DFT results

We ran r²SCAN+D4 on C10H4P2S2 (space group P21/c) and found that its formation energy from the elements is 0.29 eV/atom.
We ran rev-vdW-DF2 on tetragonal RuAu2O5 (space group I4mm) and found that its electronic DOS in a window of about ±0.2 eV centered on the Fermi energy is 0.291 states/eV per atom.
We ran SevenNet-0 (machine-learned potential) on Sr2FeNbO6 (space group C2/m) (+2.4% uniaxial strain along [010], other dimensions held) (remark: not the ground state) and found that its strain-induced change in total energy is 5.135 meV per atom and its σ (uniaxial, tension positive) is 5.247 GPa.
We ran PBEsol on tetragonal TaAgGa2 (space group P4/mmm) and found that its calculated band-gap energy is 0.00 eV.
When trigonal AcAgSeO6 (space group P312) (on the lattice of AcAgTeO6) is calculated with r²SCAN, the calculated band-gap energy is 0.00 eV.
We ran HSE06 on rhombohedral Sc4PdPt2Ga (space group R-3m) (+1.5% uniaxial strain along [0001], other dimensions held) and found that its electronic DOS in a window of about ±0.2 eV centered on the Fermi energy is 0.471 states/eV per atom, its strain-induced change in total energy is 2.514 meV per atom and its σ (uniaxial, tension positive) is 2.825 GPa.
When Fe8S4TeSe3 (space group I4mm) (+3.6% uniaxial strain along [100]) is calculated with mBEEF, the calculated band-gap energy is 0.00 eV.
We ran MACE-MPA-0 (machine-learned potential) on monoclinic NiGe (space group C2/m) (+1.5% biaxial strain in the (001) plane) and found that its strain-induced change in total energy is 4.282 meV per atom and its average in-plane normal stress (+ tensile, − compressive) is 3.274 GPa.
When hexagonal Cu6InSn (space group P-6m2) (+1.5% biaxial strain in the (0001) plane) is calculated with r²SCAN, the a-axis lattice constant is 5.580 Å, the unit-cell edge length c is 4.226 Å, the calculated density is 8.959 g/cm³, the avg. NN distance r_NN is 2.618 Å, the shortest Cu–neighbor distance in the first coordination shell is 2.578 Å and the d_max from Cu to its first coordination shell is 3.002 Å.
When tetragonal HfCrN (space group P4/nmm) is calculated with r²SCAN, the a-axis lattice constant is 3.103 Å, the unit-cell edge length c is 7.367 Å, the calculated density is 11.45 g/cm³ and the avg. NN distance r_NN is 2.124 Å.
When trigonal ZrSn2S6 (space group P-3m1) is calculated with HSE06+D3(BJ), the calculated direct band gap is 2.408 eV.
When monoclinic C24H28N2O4 (space group C2/c) (at 1 GPa) is calculated with r²SCAN+D3(BJ), the orientationally averaged effective hole mass (harmonic average) is 3.377 mₑ.